DFT results

## FeLa2LiO6 (R-3, no. 148), point defect W(Fe), on 1 of 4 sublattice sites
BLYP+U results
remark: not the ground state
computed maximum gap around the Fermi energy: 0.958 eV
computed HOMO-LUMO gap: 0.000 eV

## SnSiO3 (R-3, no. 148), neutral point defect O(i), 30-atom supercell
r2SCAN+rVV10 results
computed maximum gap around the Fermi energy: 2.697 eV
computed HOMO-LUMO gap: 2.697 eV

## ordered Cd0.5Zn0.5S (Pmm2, no. 25)
HSE06 results
computed maximum gap around the Fermi energy: 2.314 eV
computed HOMO-LUMO gap: 2.314 eV

## ordered Sc0.25In0.375Ga0.375N (Cm, no. 8), neutral point defect V(In) (site 2 of 3), 32-atom supercell
HSE06 results
computed maximum gap around the Fermi energy: 1.286 eV
computed HOMO-LUMO gap: 1.286 eV
total magnetic moment per cell: 3 μ_B
highest spin moment of any atom: 0.724 μ_B

## TiBaF5 (C2/c, no. 15), neutral point defect V(F) (site 1 of 3), 42-atom supercell
r²SCAN results
computed maximum gap around the Fermi energy: 4.832 eV
computed HOMO-LUMO gap: 0.888 eV

## ordered Mg0.25Cd0.25Hg0.5Te (P-42m, no. 111), point defect Ga(Cd), on 1 of 4 sublattice sites
HSE06 results
computed maximum gap around the Fermi energy: 0.856 eV
computed HOMO-LUMO gap: 0.000 eV

## half-Heusler IrTiAs (F-43m, no. 216), point defect Ge(As), on 1 of 16 sublattice sites
HSE06 results
computed maximum gap around the Fermi energy: 1.582 eV
computed HOMO-LUMO gap: 0.000 eV

## SnCdCuAgSe4 (I-4, no. 82), point defect S(Se), on 1 of 20 sublattice sites
HSE06 results
computed maximum gap around the Fermi energy: 0.722 eV
computed HOMO-LUMO gap: 0.722 eV